[BEEF-vdW on rescaled rev-vdW-DF2 geometries] single Br_Si defect 3.0 Å beneath the Si-terminated NiSi2(111) surface (remark: the same calculation in rev-vdW-DF2 missed its lab check on pure metals): substitution energy (Br taken from gaseous HBr minus ½ H2, Si returned to solid Si) = 3.30 eV, segregation energy (from the like site 4.6 Å deep, negative if this site is favored) = -0.11 eV
[rev-vdW-DF2] Ru(0001) with one Ru atom 4.2 Å below the surface replaced by Zn (remark: this method missed its lab check on pure metals): substitution energy (Zn taken from solid Zn, Ru returned to solid Ru) = 0.48 eV
[BEEF-vdW on rescaled rev-vdW-DF2 geometries] Ir(100) with one Ir atom 1.8 Å below the surface replaced by Al (remark: the same calculation in rev-vdW-DF2 missed its lab check on pure metals; the real surface reconstructs, unlike this one): substitution energy (Al taken from solid Al, Ir returned to solid Ir) = -1.56 eV, segregation energy (from the like site 3.8 Å deep, negative if this site is favored) = -0.25 eV
[BEEF-vdW on rescaled rev-vdW-DF2 geometries] single Mn_Mo defect on a site 2.3 Å under the stepped (321) surface of Mo (remark: the same calculation in rev-vdW-DF2 missed its lab check on pure metals): substitution energy (Mn taken from a free Mn atom, Mo returned to solid Mo) = -2.90 eV